MnO(OH) [Pmn2₁, orthorhombic] | r2SCAN+rVV10 | magnetic moment per atom 0.00 Bohr magnetons per atom
Cs2FeSnF6 [Immm] | r2SCAN+U | magnetic moment per atom 0.00 Bohr magnetons per atom
TbPtGe [Imm2, orthorhombic] | DFT-PBE | heat of formation -1.11 eV atom⁻¹
AgGaSiS₄ [I4̄, tetragonal] | PBEsol, at 300 K with vibrations | PBEsol volume at room temperature including vibrational effects 21.62 A^3/atom
boehmite (AlO(OH)) [Cmc2₁, orthorhombic] | PBE0 | calculated Eg 7.98 eV
MnPdO₄ [I4₁md, tetragonal] | DFT-r2SCAN | magnetic moment per atom 0.00 Bohr magnetons per atom
γ-CrO(OH) [Cmc2₁, orthorhombic] | r2SCAN+U+rVV10 | heat of formation -1.91 eV atom⁻¹; vs experiment: Cr2O3(H2O) (phase not stated): formation enthalpy -358 kcal/mol (298 K)
CeHgF₆ [Pmn2₁, orthorhombic] | DFT-r2SCAN | incompressibility 85 GPa